Calculated properties

Crystal & Symmetry & Case & Theory & Remark & E_form [eV] \\
\hline
Sc4Rh2CuZn & R-3m, rhombohedral & neutral missing zinc atom (v_Zn), pure-element reservoirs, 32-atom supercell & BLYP & doubtful: it includes the strain energy of another functional's geometry & 0.53 \\
Nb5S2 & I4/mmm, tetragonal & neutral missing niobium atom (v_Nb) (4-fold site), 35-atom simulation cell, Nb-rich chemical potentials & PBEsol & - & 1.53 \\
CdZn3O4 & R-3m, rhombohedral & neutral zinc on the cadmium site (Zn_Cd), pure-element reservoirs, 32-atom supercell & r2SCAN+rVV10 & - & -0.44 \\
Ti4Si3Ge & P2/m & neutral Si vacancy (site 3 of 3), 32-atom cell, from the pure elements & HSE06 & doubtful: it includes the strain energy of another functional's geometry & 2.30 \\
Nb2Pd9Bi & P4/mmm, tetragonal & neutral missing palladium atom (v_Pd) (site 4 of 4), pure-element reservoirs, 24-atom supercell & PBEsol & - & 1.48 \\
CsHSe & R3m, rhombohedral & neutral missing hydrogen atom (v_H), pure-element reservoirs, 36-atom supercell & HSE06 & - & 1.24 \\
PdCuGaO4 & Imma, orthorhombic & neutral missing palladium atom (v_Pd), pure-element reservoirs, 28-atom supercell & PBEsol & - & 2.49 \\
ScNb2Si2 & P4/mbm, tetragonal & neutral missing silicon atom (v_Si), pure-element reservoirs, 30-atom supercell & PBEsol & - & 3.87 \\
TlAsTe2 & R3m, rhombohedral & neutral missing thallium atom (v_Tl), pure-element reservoirs, 28-atom supercell & PBEsol & - & 0.74 \\
TiTaNi2Si2 & Amm2, orthorhombic & neutral missing titanium atom (v_Ti), pure-element reservoirs, 24-atom supercell & MS-B86bl & doubtful: it includes the strain energy of another functional's geometry & 2.93 \\
Rb2CdZn2S4 & C2/m & neutral Cd vacancy, 36-atom cell, from the pure elements & vdW-DF & doubtful: it includes the strain energy of another functional's geometry & 3.17 \\
MnFe6Ge & P-6m2, hexagonal & neutral interstitial oxygen atom (O_i), pure-element reservoirs, 24-atom supercell & HSE06 & doubtful: it includes the strain energy of another functional's geometry & -0.59 \\
Zr3N2 & R-3c & neutral N interstitial, 30-atom cell, N-rich & PET-MAD-S 1.6 (machine-learned potential) & - & -3.26 \\
TaPO5 & P4/nmm, tetragonal & neutral missing tantalum atom (v_Ta), pure-element reservoirs, 28-atom supercell & r2SCAN-L & doubtful: it includes the strain energy of another functional's geometry & 19.23 \\
Au8Ag3Ga2 & Cmmm, orthorhombic & neutral missing silver atom (v_Ag) (12-fold site), pure-element reservoirs, 26-atom supercell & r2SCAN+SOC & doubtful: it includes the strain energy of another functional's geometry & 0.57 \\
Na2LaSbTe4 & P2/m & neutral La-on-Na antisite (site 1 of 2), 32-atom cell, from the pure elements & HSE06 & doubtful: it includes the strain energy of another functional's geometry & -0.48 \\
InGa6As3Sb4 & Imm2 & neutral As vacancy (site 1 of 3), 28-atom cell, from the pure elements & HSE06 & - & 3.11 \\
Hf2TiTaN & P4/mmm, tetragonal & neutral tantalum on the titanium site (Ta_Ti), pure-element reservoirs, 30-atom supercell & PET-OMAD-S (machine-learned potential) & - & 0.46 \\
Si4C3Ge & Pmc21, orthorhombic & neutral germanium on the silicon site (Ge_Si) (next to 2 C), pure-element reservoirs, 32-atom supercell & r2SCAN & - & 0.64 \\
TiNb2As & P1, triclinic & neutral missing niobium atom (v_Nb) (14-fold site), pure-element reservoirs, 32-atom supercell & r2SCAN+SOC & doubtful: it includes the strain energy of another functional's geometry & 3.04 \\
Ba3Sc2BiO9 & P-3m1, trigonal & neutral missing barium atom (v_Ba) (site 2 of 2), pure-element reservoirs, 30-atom supercell & PET-OMAD-S (machine-learned potential) & - & 9.58 \\
BaSn4Sb2 & R-3m, rhombohedral & neutral missing tin atom (v_Sn) (4-fold site), pure-element reservoirs, 28-atom supercell & MS0 & doubtful: it includes the strain energy of another functional's geometry & -0.16 \\
Pd9AuSn2 & P4/mmm, tetragonal & neutral tin on the palladium site (Sn_Pd) (site 1 of 4), pure-element reservoirs, 24-atom supercell & HSE06 & doubtful: it includes the strain energy of another functional's geometry & -2.00 \\
Nb2VMo & Fm-3m, cubic & neutral molybdenum on the vanadium site (Mo_V), pure-element reservoirs, 32-atom supercell & r2SCAN & - & -0.43 \\
AuInO2 & R-3m, rhombohedral & neutral indium on the gold site (In_Au), pure-element reservoirs, 28-atom supercell & vdW-DF-cx & doubtful: it includes the strain energy of another functional's geometry & -1.32 \\
Sn4GeSi9 & Cm, monoclinic & neutral missing silicon atom (v_Si) (site 8 of 9), pure-element reservoirs, 42-atom supercell & r2SCAN & doubtful: a label or description may not fit the structure that was computed & 1.50 \\
cadmium polonide & F-43m, cubic & neutral polonium on the cadmium site (Po_Cd), 32-atom simulation cell, Cd-rich chemical potentials & r2SCAN & - & 3.56 \\
SrAuAs & P-6m2, hexagonal & neutral missing gold atom (v_Au) (site 2 of 2), pure-element reservoirs, 36-atom supercell & HSE06 & doubtful: it includes the strain energy of another functional's geometry & 0.68 \\
Mg4Zn4S7Se & Pm, monoclinic & neutral missing sulfur atom (v_S) (site 7 of 7), pure-element reservoirs, 32-atom supercell & r2SCAN+D3(BJ) & doubtful: it includes the strain energy of another functional's geometry & 4.78 \\
Ti10VSb5 & C2, monoclinic & neutral missing antimony atom (Va_Sb) (next to 8 Ti and 2 V), pure-element reservoirs, 32-atom supercell & PBEsol & - & 3.97 \\
CaCoOS & Cmc21 & neutral H interstitial, 32-atom cell, from the pure elements & r2SCAN+rVV10 & doubtful: it includes the strain energy of another functional's geometry & 0.79 \\
Mg2CrMn3S8 & R-3m & neutral Mn vacancy, 28-atom cell, from the pure elements & PET-OMat-S (machine-learned potential) & - & 2.48 \\